DFT results

Q: What does WC give for tetragonal AgCsBr₂ [P4/mmm, no. 123] (remark: doubtful: it includes the strain energy of another functional's geometry)?
A: The energy of mixing from AgBr and CsBr in the Fm-3m structure is 298.3 meV/atom.

Task: estimate the DFT (LDA) result for cubic Ag₃CsBr₄ [Pm3̄m, no. 221] (remark: doubtful: the cell and its end members may not have kept one structure).
Answer: energy of mixing from AgBr and CsBr in the Fm-3m structure 302.1 meV/atom